Formula & Symmetry & Case & Functional & Remark & Result \\
\hline
Ti2TaGe6 & C222 & - & DFT-r2SCAN & - & color coordinate L* 80; CIELAB a* 0.00; CIELAB yellow-blue coordinate b* 0.00; C*$_{ab}$ 0.00 \\
K$_{4}$Al$_{2}$Nb$_{11}$O$_{20}$F & I4/mmm, No. 139 & - & DFT-r2SCAN & - & 11 component of the elastic stiffness tensor in Voigt notation 291 GPa; 12 component of the elastic stiffness tensor in Voigt notation 120 GPa; 13 component of the elastic stiffness tensor in Voigt notation 83.1 GPa; 33 component of the elastic stiffness tensor in Voigt notation 254 GPa; 44 component of the elastic stiffness tensor in Voigt notation 76.6 GPa; 66 component of the elastic stiffness tensor in Voigt notation 108 GPa \\
Ag$_{6}$Se$_{2}$S & C2/c, No. 15 & - & r2SCAN shifted to the HSE06 gap & - & calculated blueshift of the absorption onset from the bandgap 0.10 eV; lowest photon energy with direct absorption coefficient α$_{dir}$ ≥ 10 μm⁻¹ 2.44 eV; absorption coefficient at 589 nm from direct transitions 2.6 per μm; maximum theoretical PV efficiency for a 0.5-micrometer-thick absorber (direct absorption only) 27.2 % \\
BaNiO₂ & Cmcm, no. 63 & - & DFT-HSE06 & - & calculated E$_{g}$ 2.68 eV \\
Ba$_{3}$Ag$_{3}$Al$_{8}$ & Immm, No. 71 & - & DFT-r2SCAN & - & Ba 5d PDOS at E$_{F}$ (states/eV/Ba atom) 0.46; Ag 4d PDOS at E$_{F}$ (states/eV/Ag atom) 0.030; Al 3p PDOS at E$_{F}$ (states/eV/Al atom) 0.22 \\
YAuSnS$_{3}$ & Pnma, No. 62 & Sn-119 Moessbauer spectrometry & DFT-r2SCAN & - & Sn isomer shift relative to CaSnO$_{3}$ or SnO$_{2}$ 3.40 mm/s; QS(Sn) -1.00 mm/s; Sn-site V$_{zz}$ 11.6 ×10²¹ V/m²; quadrupole asymmetry parameter for tin 0.53 \\
C$_{17}$H$_{16}$N$_{2}$O$_{3}$ & P$\bar{1}$, No. 2 & - & r2SCAN+rVV10 & - & E$_{form}$ -0.10 eV/atom \\
Hf$_{2}$ON$_{2}$ & P1, No. 1 & - & DFT-HSE06 & - & calculated E$_{g}$ 3.16 eV \\
La$_{2}$Ni$_{3}$Ga & P6$_{3}$/mmc, No. 194 & - & DFT-r2SCAN & - & dip position in the reflection spectrum 440 nm; minimum reflectance of the dip 51 % \\
LaScAu$_{4}$ & P4/mmm, No. 123 & - & DFT-r2SCAN & - & first-neighbor distance r(Au–Au) 2.81 Å; nearest-neighbour bond length d(Sc–Au) 2.86 Å; nearest-neighbour bond length d(La–Au) 3.15 Å \\
Ra$_{2}$PoO$_{4}$ & I4/mmm, No. 139 & - & DFT-r2SCAN & - & calculated min. direct gap (incl. SOC) 0.33 eV \\
Ca$_{5}$Ge$_{2}$Si & I4/mcm, No. 140 & - & DFT-r2SCAN & metallic, and in good metals electrons carry most of the heat & ratio of bulk to shear moduli (K/G) 1.38; longitudinal wave speed c$_{L}$ 5.40 km s⁻¹; sound velocity v$_{T}$ (shear mode) 3.28 km s⁻¹; Debye velocity 3.62 km s⁻¹; Debye temperature T$_{D}$ 359 K; minimum lattice contribution to the thermal conductivity 0.73 W/mK \\